Calculated properties

## cleavage of hydrogen from surface-bound CHC, with C2 and H both staying adsorbed, on NiAl(100) terminated by aluminum
RPBE//rev-vdW-DF2 results
activation energy from the adsorbed reactant: 1.26 eV

## the gas-phase abstraction Ru(dmbd)(CO)3 + O → Ru(CH3C(CH2)C(CH2)CH2)(CO)3 + OH, dmbd: 2,3-dimethylbutadiene
r²SCAN-D4//ωB97X-D3(BJ) results
remark: the same calculation in ωB97M-V missed its lab check on activation energies; the saddle lies below the separated products
activation enthalpy at 298 K relative to the separated reactants on the triplet surface: -135.8 kJ/mol

## orthorhombic Sb2Se3 [Pnma], Ge on Se's site, on the 4c site with 3 Sb neighbours at a mean 2.87 Å
DD-RSH-CAM results
r_min(Ge–Se), charge state q = +4: 2.50 Å
Δr(Ge) from the lattice site, q = +4: 1.79 Å
r_min(Ge–Se), charge state q = +2: 2.42 Å
Δr(Ge) from the lattice site, q = +2: 0.60 Å
r_min(Ge–Se), charge state q = 0: 2.58 Å
Δr(Ge) from the lattice site, q = 0: 0.73 Å

## clean α-Al2O3(0001) slab, F atom (bonded to Al of the surface) of intact adsorbed SF4, adsorption density 0.73 nm⁻²
r²SCAN ΔSCF on r²SCAN+rVV10 geometries results
remark: its lab check passed, but had no case like this; partly dissociated, with a bond stretched by over 18%; at best metastable, as a reacted form is lower; less sure, as electrons probably drifted into a level that the hole pulls down
binding energy Eb of the fluorine 1s level with respect to the vacuum level of the surface without adsorbates (calibrated to one measured line): 690.84 eV

## monoclinic zirconium oxide, Y-C pair (Y_Zr–C_O), charge +2, spin 1/2, on the O site with 3 Zr at a mean 2.09 Å, about C1 symmetry, nucleus: Zr with 6 O at 2.04 to 2.32 Å and 1 C at 2.54 Å, 2.54 Å from the atom with the most spin
PBEsol on HSE06 geometries results
remark: the isotropic part lacks core polarization
anisotropic component (A∥ − A_iso)/2 of the ⁹¹Zr hyperfine tensor: -7.30 MHz

## SiO2(C9H6NO)(OH)²⁻ ion in water solution, tetrahedral, singlet, ligand bound by 1 phenolic O; ligand, in any protonation state: 8-hydroxyquinolinate
ωB97M-V/SMD//B3LYP-D4 with 12 explicit outer waters results
sum of IAO charges on the outer-shell water molecules: -0.76 e

## α-cristobalite SiO2(101) with a single-silanol density of 4.9 nm⁻², band of the Si-O stretch of OH bonded to Si (mixed with the motion of the slab's own bonds; 4 modes per cell) at the reacting site before the step Mg-O-H* + HfCl4 → Mg-O-HfCl3* + HCl (earlier: MgCp2 binds at O-H and loses Cp as CpH, then H2O replaces the grafted group's Cp with OH, releasing CpH), cell covering 1.6 square nanometres
DFT (PBEsol) results
remark: not checked against measurements; other bonds also changed, which the equation doesn't show
out-of-plane IR intensity per cell: 220 km/mol

## stepped V(110) surface with a single Zr adatom at a close-packed step
RPBE results
remark: the same calculation in r2SCAN+rVV10 missed its lab check on barriers; the saddle is unconfirmed
hopping activation energy along the base of the step: 0.232 eV

## InGaZnO4 [P2/m], Hf on In's site next to Li on Zn's site, Ga and Zn ordered in rows, charge +1, spin 1/2, on the In site with 6 O at a mean 2.19 Å, about C1 symmetry, nucleus: Ga with 5 O at 1.86 to 2.11 Å, 1.97 Å from the atom with the most spin, the lower in isotropic coupling's size of 2 such
HSE06 hybrid DFT results
⁶⁹Ga nuclear quadrupole coupling eQV_zz/h: 22.6 MHz
asymmetry of the EFG tensor: 0.55
integrated spin magnetization in the atom's Voronoi volume: -0.010 electrons
net s-electron spin within the atom's projector augmented-wave sphere: -0.004 electrons
site-projected net spin of p character (PAW sphere): -0.009 electrons
d-projected spin magnetization within the atom's PAW sphere: -0.001 electrons

## 3-atom indium cluster on the bare (110) surface of rutile TiO2, unreacted with the surface
r²SCAN+rVV10 results
remark: this method missed its lab check; depends on the slab's thickness
energy of the non-flat (heaped or upright) geometry referenced to the flat-lying geometry: 0.62 eV

## rhombohedral perovskite lanthanum aluminum oxide, vacancy-N pair (V_La–N_O), charge +1, C1 symmetry, local vibrational mode: the highest of 2 found about its light atoms
PBEsol at r²SCAN's lattice results
remark: its lab check passed, but had no case like this
ω_harm: 1041 cm-1

## W(CO)6 adsorbed on hydroxylated m-HfO2(001), 7.6 bridging OH nm⁻², molecularly adsorbed at 0.95 per nm²
rev-vdW-DF2//r²SCAN+rVV10 results
remark: not checked against measurements
adsorption energy E_ads (negative = exothermic): -0.54 eV

## an O vacancy near the interface of amorphous Al2O3 on monolayer MoS2, 5.3 Å into the amorphous Al2O3 from interface 2, at a site bonded to 3 Al
HSE06+D3(BJ) results
remark: one site in one model
total spin magnetic moment (q = +2): 0.00 Bohr magnetons
minimum Al–Al distance across the vacancy (q = +2): 3.15 Å

## bare (0001)-oriented cobalt surface, surface Co atom (bonded to 9 Co, and to C of the adsorbate; 0.1 Å above the adsorbate-free surface's top heavy atom; one of 3 alike) beside the adsorbed product of the step InMe3 → InMe2* + Me*, adsorption density 1.19 nm⁻²
r²SCAN ΔSCF on r²SCAN+rVV10 geometries results
remark: its lab check passed, but had no case like this; the product may have lower forms; about the mean of a spin-split line
Co 2p3/2 relative binding energy (substrate line set to zero): -0.06 eV
initial-state component of the Co 2p3/2 binding energy shift with respect to the substrate line: -0.11 eV
Co 2p3/2 XPS shift due to final-state effects, measured from the substrate's own peak: 0.05 eV

## amorphous oxide of In and Zn in the atomic ratio 2:1, O atom (bonded to 4 In; 2.81 Å from the defect) at interstitial H (charge -1; as a hydroxyl; nearest metals Zn at 2.4 Å, In at 2.6 Å, In at 2.7 Å, Zn at 2.8 Å and In at 2.9 Å)
HSE06 on r²SCAN geometries results
remark: such values missed their lab check; a learned potential made the glass; it may ionize in a larger cell; metals trap two of the electrons, and in HSE06 such forms are almost never as stable as charge +1; includes a lasting rearrangement of the glass
electric quadrupole coupling constant C_Q of the O-17 nucleus: -0.81 MHz

## H2O2 adsorbed on bare Pd(111), coverage 0.95 per nm², intact
r²SCAN+rVV10 results
remark: at best metastable, as a reacted form is lower in r2SCAN+rVV10
deformation energy of the substrate: 0.01 eV
distortion energy of the adsorbate, E_dist,ads: 0.02 eV
interaction energy between the deformed adsorbate and the deformed surface: -0.67 eV
E_ads,nl (nonlocal dispersion part of the adsorption energy): -0.19 eV
zero-point vibrational energy difference upon adsorption: 0.01 eV
harmonic wavenumber of the highest-frequency adsorbate mode: 3657 cm-1

## hexagonal palladium silicide [No. 189], substitutional Li on the Si site (Li_Si), most stable of the symmetry-inequivalent sites
r2SCAN meta-GGA results
Li Bader charge: 0.85 e
magnetic moment on the Li atom: 0 Bohr magnetons
relaxation volume: 1.7 Å^3
minimum Li-Pd distance: 2.49 Å
minimum Li-Si distance: 3.15 Å

## gaseous RuI2(CO)3, name: tricarbonyldiiodoruthenium
binary-encounter-Bethe (BEB) theory on G0W0 levels//ωB97X-D3(BJ) results
remark: not checked against measurements
total electron-impact ionization cross section Q_ion(10 eV): 0.714 Å²
total electron-impact ionization cross section Q_ion(12 eV): 2.90 Å²
total electron-impact ionization cross section Q_ion(15 eV): 6.46 Å²
total electron-impact ionization cross section Q_ion(20 eV): 11.5 Å²
total electron-impact ionization cross section Q_ion(30 eV): 18.8 Å²
total electron-impact ionization cross section Q_ion(50 eV): 24.1 Å²

## transition state 2 of the Si(OSiH3)(OH)2-OSiH3 + HF2⁻ reaction in aqueous solution (Si–O scission, cluster model of SiO2), 1 further explicit water, etchant at 1 mol/L, associative path; at this point: Si-O breaks and H transfer
B3LYP-D4/C-PCM results
internuclear distance of the scissile Si–O bond to the leaving group: 1.958 Å
magnitude of the imaginary wavenumber: 82 cm-1

## reaction Ir(Cp)* → Ir* + (Cp)* on Ir(100)
harmonic transition-state theory on RPBE//rev-vdW-DF2 results
remark: DFT didn't follow the whole path
200 °C forward rate constant, log10(k/s⁻¹): -10.4
300 °C forward rate constant, log10(k/s⁻¹): -6.6
400 °C forward rate constant, log10(k/s⁻¹): -4.0
log10 of the backward rate constant in site⁻¹ s⁻¹ at 300 °C and unit coverages: -2.3

## zinc-blende boron nitride, N interstitial (N_i), net spin moment: 1 μB for charge 0, 0 μB for charge -1
r2SCAN meta-GGA results
remark: such values missed their lab check
Franck–Condon relaxation energy in charge state 0 after a vertical transition from charge state -1: 0.65 eV
SHR in charge state 0, from the geometry of charge state -1: 5.7
effective phonon energy at charge 0, 0/-1 configuration coordinate: 105 meV
Franck–Condon relaxation energy in charge state -1 after a vertical transition from charge state 0: 0.69 eV
SHR in charge state -1, from the geometry of charge state 0: 6.0
effective phonon energy at charge -1, 0/-1 configuration coordinate: 107 meV

## single interstitial Sc atom in a-Si2N2O, EF at midgap
r²SCAN+rVV10 on r²SCAN geometries results
remark: not checked against measurements; a learned potential made the glass; the guest binds to a flaw of the glass in some cells
energetically favoured charge state: 1 e

## reaction NiCp(NO)* → Ni(cyclo[CCHCHCHCH])(NO)* + H* on Ni/Si-terminated NiSi(010) (axes b < a < c)
rev-vdW-DF2 results
remark: this method missed its lab check
activation energy from the adsorbed reactant: 1.38 eV
transition-state energy relative to the gas-phase reactant: -1.45 eV

## O occupying an interstitial site under the (131) surface of TiSi2 in the C54 structure with mixed Si/Ti termination, axes a < b < c, the most weakly bound atom of an adsorbed layer of 5.4 O atoms/nm² (4 per cell), with the others left on the surface, most stable site up to 2.15 Å deep
rev-vdW-DF2 results
remark: metastable, as a structure with another adatom moved lies lower
greatest distance moved by a host atom under the combined influence of the cell's O atoms: 0.88 Å
O-induced host strain energy (supercell total for all O atoms): 1.70 eV

## 4H-silicon carbide, P-B pair (P_Si–B_C), 4H polytype, charge +1, spin 1/2, on the quasi-cubic site of C and the quasi-cubic site of Si, about C1 symmetry, nucleus: C with 4 Si at 1.89 to 1.91 Å, 3.07 Å from the atom with the most spin, mean of 2 alike
HSE06 hybrid DFT results
smallest-magnitude principal value of the ¹³C hyperfine tensor: 3.64 MHz
¹³C hyperfine principal value A2 (intermediate in magnitude): 3.78 MHz
¹³C hyperfine tensor eigenvalue with the largest absolute value: 38.2 MHz
part of the ¹³C hyperfine constant a_iso due to core-electron spin polarization: -13.1 MHz

## pair of (001) TiN electrodes separated by amorphous HfO2 and amorphous SiO2 (stack enriched in O by 1.7 atoms/nm²), Si atom (bonded to 3 O at 1.66 to 1.69 Å and 1 Ti at 2.87 Å; 1.1 Å from the defect's centre; 3.0 Å into the amorphous SiO2 from the electrode's outer plane) at an O vacancy (2.0 Å into the amorphous SiO2 from the electrode's outer plane) in a stack
LAK ΔSCF on r²SCAN geometries results
remark: atoms' shifts narrowly missed their lab check; one small model of the interface; the stack has a lower, rebuilt form; the oxide's binding energies are probably too high
Si 2p core-electron binding energy (CEBE) from the Fermi level, with one-line calibration to experiment: 101.36 eV

## amorphous Ga-Zn oxide (Ga:Zn = 1:1), O atom (bonded to 2 Ga and 1 Zn; 2.97 Å from the defect) at interstitial H (charge -1; as H on metal; nearest metals Zn at 1.6 Å, Zn at 1.7 Å, Ga at 2.8 Å, Ga at 3.3 Å and Zn at 3.4 Å)
HSE06 on r²SCAN geometries results
remark: such values missed their lab check; a learned potential made the glass; usually not the lowest form at this charge; includes a lasting rearrangement of the glass
electric quadrupole coupling constant C_Q of the O-17 nucleus: 5.95 MHz

## C [Fd-3m], Al on C's site next to a vacancy of C, charge -2, spin 1/2, about C2h symmetry, nucleus: C with 4 C at 1.52 to 1.55 Å, 1.52 Å from the atom with the most spin, mean of 4 alike
r²SCAN on HSE06 geometries results
integrated spin magnetization in the atom's Voronoi volume: -0.002 electrons

## amorphous oxide of In and Zn in the atomic ratio 1:5, O atom (bonded to 3 In and 1 Zn; 3.11 Å from the defect) at an O vacancy (charge +2; the missing O was bonded to 2 In and 2 Zn; nearest metals In at 2.4 Å, In at 2.5 Å, Zn at 2.6 Å, Zn at 2.6 Å and Zn at 3.4 Å)
HSE06 on r²SCAN geometries results
remark: such values missed their lab check; a learned potential made the glass; the sign means little, as η is near 1
electric quadrupole coupling constant C_Q of the O-17 nucleus: 2.59 MHz

## tetragonal tungsten disilicide [No. 139], diffusion of interstitial Nb
PBEsol on r²SCAN geometries results
remark: not checked against measurements
in-plane migration barrier, (001) plane: 1.82 eV
upper bound on the migration barrier for three-dimensional diffusion: 3.66 eV
ΔE (true interstitial − most stable form, on a host atom's site): 0.60 eV
Em for the direct interstitial mechanism, solute never residing on a host site: 1.38 eV

## solution-phase (aqueous) cleavage of Ge-O in GeH3-OH by the OH⁻ ion, associative attack at 1 molar etchant, with 3 more water molecules included explicitly
B3LYP-D4/C-PCM results
remark: this method missed its lab check
Gibbs free energy increase at 25 °C between the two points that define the ωB97M-V barrier: 40.8 kJ/mol

## indium(III) phosphide, vacancy-Be pair (V_P–Be_In), charge +2, C3v symmetry, local vibrational mode: the 3rd highest of 4 found about its light atoms, in a phonon gap
RPBE at r²SCAN's lattice results
remark: its lab check passed, but had no case like this; the defect has a further local mode, which wasn't calculated; further local modes may be missing
harmonic mode frequency ω (64-site supercell, Brillouin zone sampled at one point): 249 cm-1